Simulation summary

Ga₈S₃Se₅ [Cm], (100)-plane biaxial strain: -2.4%; PBE+D3(BJ); V/N 23 Å³/atom
Mo₄SSe₇ [Cm]; PBE+D3(BJ); V/N 19 Å³/atom